First-principles data

- wurtzite AlN in P63mc, Y on Al's site next to interstitial N, charge 0, spin 1/2, about Cs symmetry, nucleus: Al with 4 N at 1.85 to 1.90 Å, 4.41 Å from the atom with the most spin, mean of 2 alike: hybrid DFT (HSE06) (remark: the isotropic part lacks core polarization) ²⁷Al isotropic hyperfine coupling constant 2.52 MHz, axial part b of the aluminum-27 hyperfine interaction (A∥ = A$_{iso}$ + 2b) 0.49 MHz